DFT results

ordered Mg<sub>0.75</sub>Zn<sub>0.25</sub>La (P4/mmm), neutral Va<sub>La</sub> (14-fold site), 32-atom host supercell, chemical potentials taken from the elemental phases by r2SCAN+D3(BJ)+SOC (remark: doubtful: it includes the strain energy of another functional's geometry) → formation enthalpy 1.97 eV
SrCoSi (P4/nmm), neutral Va<sub>Sr</sub>, 24-atom host supercell, chemical potentials taken from the elemental phases by PBEsol → formation enthalpy 2.52 eV
Mg2CdZnO4 (Pm), neutral O vacancy (site 6 of 8), 64-atom cell, from the pure elements by MACE-MPA-0+D3(BJ) (machine-learned potential) → formation enthalpy 5.01 eV
CaCo<sub>6</sub>Sb<sub>4</sub> (P-6m2), neutral Va<sub>Co</sub> (11-fold site), 33-atom host supercell, chemical potentials taken from the elemental phases by r2SCAN+rVV10 (remark: doubtful: it includes the strain energy of another functional's geometry) → formation enthalpy 0.38 eV